Simulation summary

InNi₂Sb (space group Pmn2₁) (uniaxial strain ε = +2% along [100]) was studied in DFT (PBE), where its lattice parameter a equals 3.875 Å, its unit cell dimension b equals 6.130 Å, its unit-cell edge length c equals 5.728 Å, its mass per unit volume equals 8.641 g/cm3, its ⟨d_NN⟩ equals 2.580 Å and its distance from antimony to the closest atom in its first coordination shell equals 2.517 Å.

Within PBE+D3(BJ), NaSb₂NbO₆ (space group P4mm) (under 2 GPa pressure) is found to have a lattice parameter a of 3.832 Å, a unit-cell edge length c of 9.581 Å, a mass per unit volume of 5.374 g/cm3, a ⟨d_NN⟩ of 2.071 Å, a longest center-to-vertex distance in the Sb coordination polyhedron of 2.245 Å and a volumetric strain of -2.381 %.

Within DFT (PBEsol), an atomically thin sheet of NbSSe is found to have a lattice parameter a of 3.359 Å, a ⟨d_NN⟩ of 2.498 Å, an out-of-plane distance between the outermost atoms of 3.221 Å, a distance from sulfur to the closest atom in its first coordination shell of 2.450 Å and a longest center-to-vertex distance in the S coordination polyhedron of 2.450 Å.

W₃Ti (space group P2/m) (uniaxial strain ε = -0.75% along [001]) was studied in DFT-LDA, where its lattice parameter a equals 2.735 Å, its unit cell dimension b equals 4.407 Å, its unit-cell edge length c equals 5.114 Å, its mass per unit volume equals 16.41 g/cm3, its ⟨d_NN⟩ equals 2.662 Å and its distance from titanium to the closest atom in its first coordination shell equals 2.675 Å.